First-principles data

[GGA-PBEsol] (110)-oriented Ag₅Zr surface in P4/mmm, d_slab = 8.3 Å: work function φ = 4.1 eV
[GGA-PBEsol] FeCo4Ni4 in I4/mmm, (001) surface, 3.5 Å film: highest spin magnetic moment among all atomic sites = 2.882 μ_B
[GGA-PBEsol] (101̄0)-oriented Bi₂ZnSr₆ surface in P6̄2m, d_slab = 7.6 Å (remark: doubtful): DOS within ~0.2 eV of EF = 0.569 states/eV per atom
[GGA-PBEsol] Y6GaSb2 in P31m, neutral Ga-on-Sb antisite, 27-atom cell: DOS within ~0.4 eV of EF = 1.358 states/eV per atom